vdW-DF-cx run on tetragonal CaMg2Cu2 (No. 139), Co_Cu center, substitution level 1/10 finished: density of states within about 0.4 eV of the Fermi level = 0.513 states/eV per atom
OFR2 run on tetragonal MgAu5Bi (No. 123) finished: density of states within about 0.4 eV of the Fermi level = 0.363 states/eV per atom
BEEF-vdW run on orthorhombic Sc4BiSe3 (No. 47), Se_i[0] center, supercell size: 32 atoms finished: density of states within about 0.4 eV of the Fermi level = 0.556 states/eV per atom
r²SCAN+SOC run on tetragonal HfZr3CN3 (No. 99), Vac_Zr[0] center (next to 4 C and 2 N), supercell size: 32 atoms finished: density of states within about 0.4 eV of the Fermi level = 0.208 states/eV per atom
r²SCAN run on hexagonal Mn3Fe2Ge3 (No. 193), Mo_Fe center, substitution level 1/8 finished: density of states within about 0.4 eV of the Fermi level = 0.439 states/eV per atom, spin polarisation near the Fermi level = -33.87 %, net spin moment of the cell = 56.72 μB, largest spin moment on one atom = 3.599 μB
rMS-RPBEl run on AuSnBi (P3m1), Al substituting for Sn, 1 in 9 finished: density of states within about 0.4 eV of the Fermi level = 0.489 states/eV per atom
r²SCAN run on trigonal RhPt4Pd7 (No. 164), Zn_Pd center (site 4 of 4), dopant: Zn, 3.57% finished: density of states within about 0.4 eV of the Fermi level = 1.521 states/eV per atom
PBEsol run on tetragonal HfZrAg (No. 129), O_i[0] center, supercell size: 24 atoms finished: density of states within about 0.4 eV of the Fermi level = 0.774 states/eV per atom
mBEEF run on tetragonal YPd5Sn (No. 123), Y_Sn[0] center, supercell size: 28 atoms finished: density of states within about 0.4 eV of the Fermi level = 0.265 states/eV per atom
LDA run on hexagonal V4C2PS (No. 187), N_C center, substitution level 1/8 finished: density of states within about 0.4 eV of the Fermi level = 0.647 states/eV per atom
r²SCAN run on Ru3Pt2 (I4/mmm) finished: density of states within about 0.4 eV of the Fermi level = 1.044 states/eV per atom
SG4 run on tetragonal Nb5Se4 (No. 87), Cl_Se center, substitution level 1/12 finished: density of states within about 0.4 eV of the Fermi level = 0.540 states/eV per atom
HSEsol run on monoclinic Ti3V2C5 (No. 12) finished: density of states within about 0.4 eV of the Fermi level = 0.243 states/eV per atom
SOGGA run on hollandite KCr4O8, N_i[0] center, supercell size: 26 atoms finished: density of states within about 0.4 eV of the Fermi level = 0.351 states/eV per atom, spin polarisation near the Fermi level = 98.38 %, net spin moment of the cell = 17 μB, largest spin moment on one atom = 2.258 μB
r²SCAN run on cubic CuSbSe (No. 198) finished: density of states within about 0.4 eV of the Fermi level = 0.481 states/eV per atom, shear modulus (Hill average) = 10.50 GPa, Young's modulus (Hill average) = 30.06 GPa, elastic constant C11 = 76.21 GPa, elastic constant C12 = 70.55 GPa, elastic constant C44 = 23.16 GPa
LDA run on Sc3ZrGa12 (P4/mmm) finished: density of states within about 0.4 eV of the Fermi level = 0.371 states/eV per atom